With HSE06+D3, we obtain for Sb2Se2Te (R-3m) a calculated lowest direct bandgap of 0.878 eV. With PET-OMat-S (machine-learned potential), we obtain for InCo2 (P6_3/mmc, No. 194) a lowest q = 0 optical phonon frequency ν_opt (minus sign if imaginary) of -96.53 cm^-1.